Crystal  Symmetry  Case  Method  Volume [Å³ per atom]
Al5BN6  R3  -1.2% uniaxial strain along [0001]  PET-MAD-S 1.6+D3(BJ) (machine-learned potential)  9.4
monoclinic tantalum gallium arsenide (TaGaAs)  No. 5  -  PET-OMat-S (machine-learned potential)  16.6
orthorhombic Pb2Zn3S4Se  No. 44  -  LAK  26.4
trigonal GeGa2Sb2Se7  No. 156  -  r2SCAN+rVV10  24.0